First-principles data

orthorhombic Gd3ScO6 (space group Cmc2_1) by DFT (r2SCAN) → electrons per atom (filled shells, O 2p) 4.9, band centre from the valence band top (filled shells, O 2p) -1.73 eV
tetragonal ErYO2Br2 (space group P4mm) by hybrid DFT (HSE06) (remark: 4f levels left out) → calculated least direct gap 5.58 eV
orthorhombic KFeCl3 (space group Pnma) by r²SCAN+U → hole mass (along b) 4.0 m_e
Sr2Ca6Mn7TiO24 (space group P1) by hybrid DFT (HSE06) → sizes of the largest moments within atomic spheres (Mn) 2.58 μB
spinel ZnGa2O4 by r²SCAN shifted to the HSE06 gap → onset of direct absorption at 10 per μm 5.25 eV, direct absorption at 589 nm 0.00 per μm, efficiency of an ideal solar cell 0.5 μm thick by direct absorption 0.0 %
Rb2CdZn2Se4 (space group C2/m) by r²SCAN+rVV10 → nearest neighbours (Zn–Se) 2.41 Å, nearest neighbours (Cd–Se) 2.77 Å, nearest neighbours (Rb–Se) 3.49 Å
tetragonal Zn5Al4 (space group I4/mmm) by DFT (r2SCAN) → states at the Fermi level per eV per atom of its element (Zn 3d) 0.011, states at the Fermi level per eV per atom of its element (Al 3p) 0.28
orthorhombic Cu2AsO5 (space group Cmcm) by DFT (r2SCAN) → distance to the next valence band of its spin 0.00 eV
tetragonal Ag2MgF4 (space group I4/mmm) by DFT (r2SCAN) → bulk modulus 81 GPa
tetragonal Rb3TlBr4 (space group I4/mmm) by hybrid DFT (HSE06) → calculated least direct gap 4.26 eV, calculated band gap with spin-orbit coupling 3.65 eV, calculated least direct gap with spin-orbit coupling 3.65 eV
orthorhombic Cs5SbS4F2 (space group Amm2) by r²SCAN+rVV10 → formation energy -1.66 eV/atom
monoclinic Ba4As (space group Cm) by r²SCAN+rVV10 → magnetisation 0.040 T, spin polarisation at Fermi level 20 %
orthorhombic La3Al11 (space group Immm) by DFT (r2SCAN) → nearest neighbours (Al–Al) 2.66 Å, nearest neighbours (La–Al) 3.24 Å
monoclinic K3AuS13 (space group P2/c) by r²SCAN+rVV10 → electrons per atom (filled shells, K 3p) 6.0, band centre from the valence band top (filled shells, K 3p) -13.23 eV, electrons per atom (filled shells, Au 5d) 9.3, band centre from the valence band top (filled shells, Au 5d) -4.71 eV, electrons per atom (filled shells, S 3p) 4.3, band centre from the valence band top (filled shells, S 3p) -3.48 eV
tetragonal Ca2Pd4Ge3Si (space group P-4m2) by DFT (r2SCAN) → states at the Fermi level 0.44 per eV per atom
monoclinic La2CoCuZn (space group P2_1/m) by DFT (r2SCAN) → nearest neighbours (Co–Zn) 2.49 Å, nearest neighbours (Cu–Zn) 2.56 Å, nearest neighbours (La–Co) 2.74 Å